{"compound": "BaRu2O6", "space_group": "P-31m, #162", "system": "transition: Néel", "method": "r2SCAN fit to orders, Monte Carlo", "T_N (fit to magnetic configurations) [K]": 375}
{"compound": "La5Sb3As", "space_group": "P63/mcm", "method": "r2SCAN", "volume per atom [Å³ per atom]": 31.4}